First-principles data

1. CoGa(110)/NaCl(100) stack: r²SCAN+rVV10 shortest distance across 2.56 Å, interface dipole 1.34 eV
2. Al(111)/MgWO4(010) stack: r²SCAN+rVV10 shortest distance across 1.89 Å, interface dipole 0.584 eV
3. bcc W(110)/BeSe(110) stack: r²SCAN+rVV10 shortest distance across 2.38 Å, interface dipole 0.900 eV
4. ZrTe(10-10)/MgO(100) stack: r²SCAN+rVV10 shortest distance across 3.35 Å, interface dipole 0.283 eV
5. Au(100)/monoclinic Ga2O3(100) stack: r²SCAN+rVV10 shortest distance across 2.69 Å, interface dipole 0.728 eV
6. TaB2(10-11)/monoclinic Ga2O3(100) stack: r²SCAN+rVV10 shortest distance across 1.48 Å, interface dipole 0.0741 eV
7. Mo(100)/HfSiO4(110) stack, coincidence cell 3: r²SCAN+rVV10 shortest distance across 2.07 Å, interface dipole -0.558 eV
8. P63/mmc Lu(10-10) on Pm-3m LaAlO3(100): r²SCAN+rVV10 shortest distance across 2.15 Å, interface dipole 1.78 eV